Computed values

1. Na2CdTiF8 in Cmmm: DFT (r2SCAN) number of 4d electrons per cadmium atom in filled states 9.9, normalized first moment of the occupied Cd 4d projected density of states about the VBM -5.15 eV, number of 3d electrons per titanium atom in filled states 1.7, normalized first moment of the occupied Ti 3d projected density of states about the VBM -3.79 eV, number of 2p electrons per fluorine atom in filled states 5.6, normalized first moment of the occupied F 2p projected density of states about the VBM -2.23 eV
2. Ca2PtAu3Ge4 in P-4m2: DFT (r2SCAN) theoretical bandgap energy 0.00 eV
3. La2Pd4InSb3 in P-4m2, 121Sb Mössbauer spectrum: DFT (r2SCAN) site-averaged isomer shift δIS (rel. to InSb) 1.54 mm/s
4. Fe2AsTe3 in Pm: r2SCAN with spin–orbit coupling magnetic anisotropy constant K 0.66 MJ/m³, magnetic anisotropy energy (MAE) 0.50 meV per magnetic atom, spin-only magnetisation 0.10 T
5. Ag2FeF6 in P42/mnm: r2SCAN+U ΔHf -1.87 eV per atom
6. Mn4(C2O4)(PO4)2·2H2O in P21/c: r2SCAN+U+rVV10 energy above the ground-state hull 39 meV/atom, mass per unit volume 2.98 g cm⁻³
7. Ba2SrYS4 in P2/m: r2SCAN+rVV10 ΔHf -2.40 eV per atom
8. LiCaTiF6 in Cc: r2SCAN+U avg. Bader charge (Li) 0.92 e, avg. Bader charge (Ca) 1.71 e, avg. Bader charge (Ti) 2.20 e, avg. Bader charge (F) -0.81 e
9. Sr2NpHfO6 in C2/m: DFT (r2SCAN) net magnetization 0.00 μB per atom
10. LuNiSi3 in Cmmm: DFT (r2SCAN) product of resistivity and electron mean free path along the least favourable axis 46.7 ×10⁻¹⁶ Ω m²
11. MgTiTeO6 in P-31c: DFT (r2SCAN) cell volume per atom 11.2 Å³ per atom
12. C8H8Cl2CoN4S2 in C2/c: r2SCAN+rVV10 mean atoms-in-molecules (AIM) basin volume for Co 11.2 Å³, mean atoms-in-molecules (AIM) basin volume for C 9.5 Å³, mean atoms-in-molecules (AIM) basin volume for N 12.7 Å³, mean atoms-in-molecules (AIM) basin volume for H 5.1 Å³, mean atoms-in-molecules (AIM) basin volume for S 32.0 Å³, mean atoms-in-molecules (AIM) basin volume for Cl 33.0 Å³